crystal & system & theory & remark & result \\
\hline
bare Rh(111) & C atom (bonded to 2 H, O and C) of intact adsorbed EtOH, coverage 1.01 per nm² & r2SCAN ΔSCF on r2SCAN+rVV10 geometries & not checked against measurements & core-level C 1s binding-energy shift (relative to C bonded to 2 H, O and C in gaseous EtOH, after adding the adsorbate-free surface's work function) -0.98 eV; initial-state part of the C 1s shift (relative to C bonded to 2 H, O and C in gaseous EtOH, after adding the adsorbate-free surface's work function) 1.48 eV; final-state (screening) part of the C 1s shift (relative to C bonded to 2 H, O and C in gaseous EtOH, after adding the adsorbate-free surface's work function) -2.46 eV \\
pair of neutral Cs and Pb atoms in vacuum & zero of energy at infinitely separated atoms, lowest electronic state obtained & scalar-relativistic LDA & not checked against measurements; lacks spin-orbit coupling, which matters here & interatomic potential energy U(r) at r = 2 Å 8.868 eV; interatomic potential energy U(r) at r = 2.2 Å 3.836 eV; interatomic potential energy U(r) at r = 2.4 Å 1.302 eV; interatomic potential energy U(r) at r = 2.6 Å 0.079 eV; interatomic potential energy U(r) at r = 2.8 Å -0.819 eV; interatomic potential energy U(r) at r = 3 Å -1.326 eV \\
amorphous oxide of Ga and Zn in the atomic ratio 1:5 & Zn atom (bonded to 3 O; to 4 O without the defect; 2.75 Å from the defect) at an O vacancy (charge +2; the missing O was bonded to 4 Zn; nearest metals Zn at 2.3 Å, Zn at 2.7 Å, Zn at 2.8 Å, Zn at 3.4 Å and Zn at 3.7 Å) & LAK on r2SCAN geometries & such values missed their lab check; a learned potential made the glass & ⁶⁷Zn quadrupole coupling constant (C_Q) 56.4 MHz \\
zircon (ZrSiO4) & Y_Si & DFT (r2SCAN) & this charge state isn't settled & on-site magnetic moment of Y in the +2 charge state, integrated over the PAW sphere -0.01 μB \\
single H2O inserted into amorphous In-Ga-Zn oxide (1:1:2 cation ratio) as an intact molecule or an OH pair & at a site beside a void where it rests at charge 0 as two hydroxyls, with O bonded to Zn at 1.94 Å, Zn at 2.00 Å, In at 2.35 Å, and O bonded to Zn at 2.05 Å, In at 2.21 Å & HSE06 (relaxed in HSE06) & a learned potential made the glass; not checked against measurements, and a related check on crystals missed; one site in one model; includes a lasting rearrangement of the glass & energy of the dissociated state (two OH groups) relative to the molecular state -0.97 eV \\
CpH adsorbed on Ir(111) & - & r2SCAN+rVV10//rev-vdW-DF2 & the same calculation in rev-vdW-DF2 missed its lab check & ΔE_ads (negative for stable adsorption) -2.87 eV; formation energy (reference species: CH4(g), H2(g)) 3.89 eV \\
C_3≡Si• defect near the interface of SiO2 on the polar faces of 4H-SiC & 0.8 Å into the 4H-SiC from interface 1, the Si face, (0001), of 4H-SiC against SiO2, total charge 0, reaction: Si-H → bare Si + H in a nearby bond & HISS + transition-state theory with a kT/h prefactor & one path at one site in one model; the bonds that change differ from those named; an end point may not be fully relaxed; the path dips below its end; a lower spin state wasn't relaxed; the same calculation in HSE06 missed its lab check & zero-point-corrected log10 of the reverse reaction rate in s⁻¹ at 125 °C -11.1; zero-point-corrected log10 of the reverse reaction rate in s⁻¹ at 400 °C -1.1 \\
bixbyite In2O3(111) with 3.4 bridging OH nm⁻², after F substitution of 2.3 OH nm⁻² & removal of one surface atom as InF3(g), A = 1.78 nm² per surface cell & HSE06//r2SCAN+rVV10 & not checked against measurements; an upper bound & energy of removal at the most favourable site found, using surface ligands where any are needed 7.68 eV \\